DFT results

Be71Ag [No. 189] by DFT-r2SCAN => enthalpy of formation 0.02 eV per atom
CoGa (B2) evaluated at 1 on the Ga-richness scale by PBE (five facets) => fraction of the surface made up of the dominant crystal faces 45.6 %, mean work function 4.30 eV, mean surface stress τ 2.31 N/m
ilmenite-type SnCaO3 (0001) surface, against: InP by band alignment (HSE06, as a correction to r²SCAN+rVV10) => conduction-band discontinuity ΔEC with respect to InP (HSE06 hybrid functional) 3.88 eV, Ev(InP) − Ev at the HSE06 level -0.45 eV, barrier height min(Φe, Φh) from InP at the HSE06 level -0.45 eV
aluminum-doped GeO2 with a dopant concentration of 10^15 cm⁻³, annealed at 1000 °C after growth at 1050 °C, an anion share of 1 and a hydrogen partial pressure of 10^0 bar by r²SCAN (remark: hydrogen from H2 or its compound with the anion, whichever gives it the lower chemical potential; an upper limit) => base-10 logarithm of the compensating charge per cubic centimeter 12
Ba3RaO4 [No. 217] by DFT-r2SCAN => magnetization M 0.00 μ_B/atom
HfSc2 [No. 187] by DFT-r2SCAN => enthalpy of formation 0.13 eV per atom
Nd2ZnTiO6 [P21/c] by DFT-r2SCAN => enthalpy of formation -3.23 eV per atom
Ba2TeCl2 [No. 164] by r²SCAN+rVV10 => crystallographic density Dx 4.29 g cm⁻³, decomposition energy (negative if stable) 18 meV atom⁻¹, E_coh 4.56 eV per atom